At the optB88-vdW//rev-vdW-DF2 level, the reaction Mo(PhEt)2* → Mo(PhEt)* + PhEt* on Mo(321) (PhEt: ethylbenzene) (remark: this method puts whole depositions too far uphill) shows a ΔrE for separately adsorbed species of -0.36 eV.
According to optB88-vdW//r2SCAN+rVV10, the reaction [C4H9S]* + TiCl4 → Cl* + [C4H9S]TiCl3 at a full inhibitor layer of butanethiol (bound by BuSH → C4H9S* + ½ H2; 5.6 per nm²), less one molecule per cell, on bare TiN(100) (1.78 nm² cell) (remark: not checked against measurements; the reference layer relaxed to a lower form) has a reaction energy from the separated reactants to the separated products of 0.65 eV.
At the r2SCAN+rVV10//rev-vdW-DF2 level, the reaction Ru(EtCp)(dmpd)* → Ru(CH3C(CH2)CC(CH2)CH3)(EtCp)* + H* on Ru(10-11) (dmpd: 2,4-dimethylpentadienyl) (remark: this method puts whole depositions too far uphill) shows a ΔrE for separately adsorbed species of -3.30 eV.
At the RPBE//rev-vdW-DF2 level, CH4* → CH3* + H* on Al-precovered Al/Ni-terminated NiAl(110) (12.8 Al/nm²) (surface cell area 0.94 nm²) (remark: not checked against measurements; the surface itself rearranges) shows a ΔrE for separately adsorbed species of 0.21 eV.
At the r2SCAN+rVV10//rev-vdW-DF2 level, the conversion of adsorbed WCl6 and adsorbed SiH3 into adsorbed WCl5 and adsorbed SiH3Cl on Si-terminated tetragonal WSi2(112) (remark: this method puts whole depositions too far uphill) shows a ΔrE for separately adsorbed species of -0.21 eV.
According to r2SCAN+rVV10//rev-vdW-DF2, the reaction Ir(acac)(CO)* → Ir(CO)* + acac* on Ir(211) (acac: acetylacetonate) (remark: this method puts whole depositions too far uphill) has a ΔrE for separately adsorbed species of -0.47 eV.
According to optB88-vdW//r2SCAN+rVV10, the reaction [C5H9O2]* + HfCp(NMe2)3 → NMe2* + [C5H9O2]Hf(C5H5)(NMe2)2* (HfCp(NMe2)3 = (cyclopentadienyl)tris(dimethylamido)hafnium) at a full inhibitor layer of pivalic acid (bound by tBuCOOH → C5H9O2* + ½ H2; 3.4 per nm²) on bare Cu(111) slab (1.48 nm² supercell) (remark: not checked against measurements; a surface atom is drawn up, over an unknown barrier) has a reaction energy from the separated reactants to the adsorbed products of -0.42 eV.
At the optB88-vdW//r2SCAN+rVV10 level, the reaction O-H* + HfCp(NMe2)3 → O-Hf(C5H5)(NMe2)2* + HNMe2 (HfCp(NMe2)3 = (cyclopentadienyl)tris(dimethylamido)hafnium) at a full inhibitor layer of methanesulfonic acid (bound by MeSO3H + OH* → CH3SO3* + H2O; 4.2 per nm²) on amorphous HfO2 with 6.7 OH/nm² (1.19 nm² supercell) (remark: not checked against measurements; a product has no bond to the surface, and might desorb; a surface atom is drawn up, over an unknown barrier; one patch of a glass that a learned potential made) shows a reaction energy from the separated reactants to the adsorbed products of 0.16 eV and a reaction energy from the separated reactants to the separated products of 0.14 eV.
At the optB88-vdW//r2SCAN+rVV10 level, the reaction O-H* + SiMe3(NEt2) → O-SiMe3* + HNEt2 (SiMe3(NEt2) = (diethylamino)trimethylsilane) on amorphous Al2O3 with 7.2 OH/nm² (1.11 nm² supercell) (remark: not checked against measurements; one patch of a glass that a learned potential made; the slab has a lower form) shows a reaction energy from the separated reactants to the adsorbed products of -1.60 eV, a reaction energy from the separated reactants to the separated products of -1.12 eV and an energy cost of desorbing the volatile by-product of 0.48 eV.
At the optB88-vdW//rev-vdW-DF2 level, SiClI3_ads → SiI3_ads + Cl_ads on silicon-terminated TiSi2(111) with the C54 structure (remark: not checked against measurements) shows a ΔrE for separately adsorbed species of -0.89 eV.
At the optB88-vdW//rev-vdW-DF2 level, the reaction MoF2* + H* → MoF* + HF* on Si-terminated Mo3Si(110) (remark: this method puts whole depositions too far uphill) shows a ΔrE for separately adsorbed species of 0.57 eV.
According to r2SCAN+rVV10, the etch step (*Si)2(*SiF)GeF + F(g) → (*Si)2GeF2 + *SiF• (F• breaking the Ge-Si dimer bond, from the Ge side; Ge in place of the reacting Si atom) on (2×1) Si(100) with F on every dimer atom, one each (1.18 nm² surface cell) (remark: not checked against measurements) has a product energy with respect to the separated reactants of -3.23 eV.
At the r2SCAN+rVV10 level, the reaction Sn-O + HF → Sn-F + H-O of one molecule with one Sn-O bond in SnO2 (amorphous) (one bond chosen as representative, 2.05 Å long, coordination 6 O at the attacked Sn and 3 Sn at the leaving O, angles to the bond at that O 102° and 130°) (remark: this method missed its lab check on reaction energies; a learned potential made the glass; other bonds change too; the search is unsure in glasses with a metal; the molecule falls apart with no barrier; the attacked bond doesn't fully break) shows an E(product) − E(empty glass) − E(free molecule) of 0.28 eV.
At the rev-vdW-DF2//r2SCAN+rVV10 level, the reaction [C4H12NSi]* + Ru(PhEt)(Et-chd) → [C4H12NSi]Ru(PhEt)* + Et-chd (Ru(PhEt)(Et-chd) = (1-ethyl-1,4-cyclohexadiene)(ethylbenzene)ruthenium) at a full inhibitor layer of bis(dimethylamino)dimethylsilane (bound by SiMe2(NMe2)2 + H* → SiC4H12N* + C2H7N; 2.1 per nm²), less one molecule per cell, on amorphous SiO2 with 4.1 OH/nm² (1.45 nm² supercell) (remark: not checked against measurements; one patch of a glass that a learned potential made; the reference layer relaxed to a lower form; the slab has a lower form) shows a reaction energy from the separated reactants to the separated products of 1.51 eV.
According to RPBE//rev-vdW-DF2, the reaction Mo(NH3)F4* → Mo(NH3)F3* + F* on Mo/N-terminated β-Mo2N(001) (remark: this method puts whole depositions too far uphill) has a ΔrE for separately adsorbed species of 0.24 eV.
According to rev-vdW-DF2, *C2H4 + *O → *CH2CH + *OH on W(110) (remark: not checked against measurements) has a ΔrE for separately adsorbed species of 0.64 eV.
At the r2SCAN+rVV10 level, the reaction Si-CH3 + HF → Si-F + CH4 of one molecule with one Si-CH3 bond in organosilicate glass (SiCOH) with CH3/Si = 1 (Si22C22O33H66 model) (site-averaged over 3 representative bonds) (remark: this method missed its lab check on reaction energies; the glass is a bond-switching model) shows a net reaction energy (zero at infinitely separated molecule and glass, byproduct evolved as free gas, exothermic negative) of -1.60 eV.
According to RPBE//rev-vdW-DF2, PF2* ⟶ PF* + F* at the Si-terminated (011) facet of RhSi (MnP structure type, lattice constants b < a < c) (remark: not checked against measurements) has a ΔrE for separately adsorbed species of -1.13 eV.
At the RPBE//rev-vdW-DF2 level, the elementary step CCN* → C2* + N* on the Si-terminated (011) surface of PtSi (axes b < a < c) (remark: not checked against measurements; the surface itself rearranges) shows a ΔrE for separately adsorbed species of 1.96 eV.
According to r2SCAN+rVV10//rev-vdW-DF2, the dissociation of Sc(cyclo[CCHCHCHCH])* into Sc* and cyclo[CCHCHCHCH]* on the Al/Sc-terminated Al3Sc(111) surface (remark: this method puts whole depositions too far uphill) has a ΔrE for separately adsorbed species of 1.34 eV.
According to rev-vdW-DF2//r2SCAN+rVV10, the etch step *Ga + *OH + HI(g) → *Ga-I + H2O(g) (HI turning OH into H2O) on GaN (0001) face bearing H2O on one in four first-layer Ga atoms and OH on all the others (1.05 nm² surface cell) (remark: not checked against measurements; the polar slab has an unscreened field; the surface is metastable, as it has a lower form) has a reaction energy from the separated reactants to the separated products of -0.57 eV.
According to rev-vdW-DF2, SiHI* dissociation to SiI* and H* on NiSi(010) with mixed Ni/Si termination (indexed with b < a < c) (remark: not checked against measurements) has a ΔrE for separately adsorbed species of -0.27 eV.
At the r2SCAN+rVV10 level, the etch step (*N)3SiF + HF(g) + NH3(g) → (*N)2SiF2 + *NH + NH3(g) (HF breaking the Si-N back bond, with NH3 as the proton's relay) on Si3N4 (amorphous, surface NH2: 4.3 nm⁻², surface NH: 4.3 nm⁻²) (attack on the 1.73 Å bond of the Si with pre-reaction bonds to F (1.60 Å) and N (1.73, 1.76, 1.78 Å), in a cell of 1.16 nm²) (remark: not checked against measurements; its edge-sharing tetrahedra may be unusually reactive; one patch of a glass that a learned potential made; one site of one small amorphous model; other bonds change too; the surface is metastable, as it has a lower form) shows a reaction energy from separated reactants to separated products of -0.40 eV and a final-state energy relative to the separated reactants (products still adsorbed) of -0.87 eV.
At the rev-vdW-DF2 on r2SCAN+rVV10 geometries level, the reaction Si-O + NH3 → Si-NH2 + H-O of one molecule with one Si-O bond in organosilicate glass (SiCOH) with two methyl groups to three Si (modelled as Si27C18O45H54) (at one 1.64 Å bond picked for a low transition state, with the attacked Si bonded to 3 O and 1 C, and the leaving O to 2 Si at an angle of 130° to the bond) (remark: the same calculation in r2SCAN+rVV10 missed its lab check on reaction energies; the glass is a bond-switching model) shows an E(product) − E(empty glass) − E(free molecule) of 0.21 eV.
According to RPBE//r2SCAN+rVV10, the etch step *AlF + *F → AlF2(g) (the Al is an adatom, and takes F from the terrace) on RuAl(110) with a terrace F coverage of 1.0 nm⁻² (1.00 nm² surface cell) (remark: not checked against measurements; its electronic state is in doubt; r2SCAN+rVV10's magnetism here may be an artefact; the open-shell product is less sure) has an E_rxn to the isolated products of 2.06 eV and an energy of the desorbed gaseous product relative to its adsorbed state of 2.59 eV.
At the RPBE//rev-vdW-DF2 level, the reaction chain-C6* → 2 CCC* on Al-terminated γ-TiAl(110) (chain-C6: a chain of bare carbon atoms) (remark: not checked against measurements) shows a ΔrE for separately adsorbed species of -0.50 eV.
According to optB88-vdW//rev-vdW-DF2, Rh(C2H4)2–acac bond cleavage in Rh(C2H4)2(acac)*, leaving Rh(C2H4)2* and acac*, on Rh(111) (acac: acetylacetonate) (remark: this method puts whole depositions too far uphill) has a ΔrE for separately adsorbed species of 0.07 eV.
According to rev-vdW-DF2//r2SCAN+rVV10, the reaction O-H* + Hf(NMe2)4 → O-Hf(NMe2)3* + HNMe2 (Hf(NMe2)4 = tetrakis(dimethylamido)hafnium) at a full inhibitor layer of acetylacetone (enol) (bound by Hacac + OH* → C5H7O2* + H2O; 3.0 per nm²) on hydroxylated (-111) surface of monoclinic ZrO2, with 4.5 bridging OH groups per nm² (1.33 nm² supercell) (remark: not checked against measurements; the separated products may be too high) has a reaction energy from the separated reactants to the separated products of 1.25 eV.